The (11-20) face of Au2Sb in P6_3/mmc (10.4 Å thick layer) was studied in r2SCAN+SOC (remark: doubtful), where its electronic density of states near the Fermi level (within about 0.2 eV) equals 0.513 states/eV per atom.
Within DFT (r2SCAN), a neutral vacant B site in wurtzite BP (36-site supercell, μ_B at the B-rich limit) is found to have a formation energy E_f of 4.11 eV.
Within WC, Ti5Te in Cmmm is found to have an electronic density of states near the Fermi level (within about 0.2 eV) of 1.352 states/eV per atom.
The (10-10) face of CaMgAl in P-62m (20.3 Å thick layer) was studied in DFT (r2SCAN), where its WF equals 3.08 eV.
The (11-20) face of IrRh2CoAl4 in R-3m (8.3 Å thick layer) was studied in DFT (r2SCAN), where its electronic density of states near the Fermi level (within about 0.2 eV) equals 0.523 states/eV per atom.
Within DFT (r2SCAN), the (010) face of MgZn6Ga2 in Immm (7.4 Å thick layer) is found to have an electronic density of states near the Fermi level (within about 0.2 eV) of 0.360 states/eV per atom.
Within MACE-MPA-0 (machine-learned potential), a substitutional Te impurity at the S site (4-fold site) in V3S4 in P6_3/m (substituted fraction x = 1/16) is found to have a substitution energy of 1.38 eV.
Within hybrid DFT (HSE06), a substitutional Se impurity at the Cl site in a sheet of ZrBrCl (8.33% Se-doped) (remark: doubtful: the step to a band edge, which was taken from another method's bands, may not hold here) is found to have an ionization potential (IP) of 4.89 eV.
Within DFT (r2SCAN), neutral interstitial O in Hf3ZrO in P1 (30 atoms per supercell) is found to have a maximum displacement of a host atom from its unrelaxed position of 0.069 Å.
Within DFT-PBEsol, a (001) film of CaTiF6 (about 8 Å thick) is found to have a lattice parameter along the a axis of 5.817 Å, a mean nearest-neighbor separation of 1.900 Å and a thickness d from the bottommost to the topmost atom of 8.053 Å.
The (110) face of Mg2Rh in I4/mmm (8.9 Å thick layer) was studied in SevenNet-l3i5 (machine-learned potential), where its surface energy per unit area equals 0.83 J m⁻².
The (110) face of Au2AgZn in P4/mmm (10.4 Å thick layer) was studied in DFT (r2SCAN) (remark: doubtful), where its WF equals 4.55 eV.
Within DFT (r2SCAN), Ge substituting for Sb in CaZnSbH in R-3m (1 in 8) is found to have a lattice parameter along the a axis of 4.310 Å, a unit-cell parameter c of 30.64 Å, a mean dopant–neighbour distance over the 3 closest atoms of 2.477 Å and a change in average atomic volume of -1.959 %.
InAl3P3As in Cm was studied in PBEsol+D3(BJ), where its theoretical E_gap equals 1.39 eV.
Within hybrid DFT (HSE06), Ti4MoSi3 in Cmmm is found to have an electronic density of states near the Fermi level (within about 0.4 eV) of 0.554 states/eV per atom.
chalcopyrite ZnSiAs2 was studied in hybrid DFT (HSE06), where its theoretical E_gap equals 1.82 eV. Experiment gives ZnSiAs2 (I-42d) a band gap of 1.74 eV.
The (111) surface of Cs2BiF6 in Fm-3m (10.7 Å film) was studied in hybrid DFT (HSE06), where its electronic density of states near the Fermi level (within about 0.2 eV) equals 0.521 states/eV per atom.
Within DFT-PBEsol, the (100) face of SrTaIr2Al in I-4m2 (6.3 Å thick layer) is found to have a theoretical E_gap of 0.00 eV.
An ultrathin sheet of tolbachite (CuCl2) (3 layers thick) was studied in rev-vdW-DF2, where its WF equals 6.72 eV.
Within PET-OMAD-S (machine-learned potential), a neutral vacant B site in CaCuBN in P4/nmm (32 atoms per supercell, pure elements as reference) is found to have a formation energy E_f of 2.31 eV.
The (110) surface of Cr5Ir in P4/mmm (4.0 Å film) was studied in SOGGA, where its net magnetization equals 0.00 μ_B/atom.
Within DFT (LDA), the (010) surface of ScGaN2 in C2/m (7.7 Å film) (remark: doubtful: the cell's symmetry or starting geometry may have kept it from a lower structure) is found to have an ionization potential (IP) of 4.43 eV.
Ni4Cu3Al7 in Amm2 was studied in hybrid DFT (HSE06), where its electronic density of states near the Fermi level (within about 0.4 eV) equals 0.199 states/eV per atom.
Within hybrid DFT (HSE06), the (101) face of Cs2TeI4 in I4/mmm (6.4 Å thick layer) is found to have a theoretical minimum direct energy gap of 2.720 eV.